Within r2SCAN ΔSCF on r2SCAN+rVV10 geometries, a surface Hf atom (bonded to 5 O and 2 F, and to N of the adsorbate; 1.3 Å below the adsorbate-free surface's top heavy atom) beside intact adsorbed N2H4 on fluorinated monoclinic HfO₂(001) surface with 7.6 bridging F atoms per nm² (coverage 0.95 per nm²) (remark: its lab check passed, but had no case like this; one of several forms of this termination; the surface is metastable, as it has a lower form; less sure for a transition metal in a compound) is found to have a ΔE_B(Hf 4f7/2) relative to the substrate line of 0.40 eV, a ΔBE_initial(Hf 4f7/2) vs. substrate peak of 0.19 eV and a final-state relaxation term in BE(Hf 4f7/2) − BE(substrate Hf 4f7/2) of 0.21 eV.